DFT results

hydrogen-terminated diamond(100) (2×1), a single H on every dimer atom, etch step Cl2(g) → 2 Cl (near the surface, with no covalent bond to it), with none of the surface's bonds parted (the first reaction of Cl2 near the C-C dimer bond of (*C)2(*CH)CH), surface unit cell of 1.01 nm² by r²SCAN+rVV10 (remark: its electronic state is in doubt) → zero-point correction to the activation barrier (from the adsorbed state) -0.02 eV, zero-point correction to the transition-state energy (relative to the separated reactants) -0.01 eV, zero-point correction to the reaction energy (from the separated reactants to the product) -0.01 eV
bare Ge(111), with adatoms and rest atoms (2×2), etch step COF2(g) → COF (on 1 Ge) + F (on 1 Ge) (COF2 breaking its C-F bond), 1.66 nm² supercell by r²SCAN+rVV10 (remark: other bonds change too) → zero-point correction to the activation barrier (from an intermediate) -0.06 eV, zero-point correction to the transition-state energy (relative to the separated reactants) -0.05 eV
low-cristobalite SiO2(101) with 4.9 single silanol groups per square nanometre, reaction O-SbCl2* + H2O + H2O → O-SbCl(OH)* + HCl + H2O (co-reactant's ligand exchange; following O-H* + SbCl3 → O-SbCl2* + HCl; the grafted Sb is bonded to one O of the surface), surface cell area 1.63 nm² by r²SCAN+rVV10 (remark: the saddle may be that of another motion) → zero-point correction to the activation barrier (from the adsorbed state) -0.07 eV, zero-point correction to the transition-state energy (relative to the separated reactants) 0.15 eV
Si0.5Ge0.5(100) with Si–OH and Ge–H on each Si–Ge dimer, placed on alternate sides of the dimer row, reaction O-H* + Ti(NMe2)4 → O-Ti(NMe2)3* + HNMe2 (first ligand exchange), surface cell area 1.22 nm² by r²SCAN+rVV10 (remark: one random arrangement of the alloy) → zero-point correction to the activation barrier (from the adsorbed state) -0.07 eV, zero-point correction to the transition-state energy (relative to the separated reactants) -0.06 eV, zero-point correction to the adsorption energy before reaction 0.01 eV, zero-point correction to the reaction energy (from the separated reactants to the separated products) 0.04 eV